crystal	symmetry	case	method	maximum n-type power factor at 600 K (τ = 10 fs) [μW/(cm K²)]	(S²σ)_max for hole doping (CRTA, τ = 10 fs, T = 600 K) [μW/(cm K²)]
samarium(III) hydride (SmH3)	I4/mmm	temperature: 600, doping: 20	a relaxation time of 10 fs in r2SCAN with spin-orbit coupling	58.0	22.8
4H-stannic sulfide	-	temperature: 600, doping: 20	a relaxation time of 10 fs in r2SCAN with spin-orbit coupling	28.1	63.2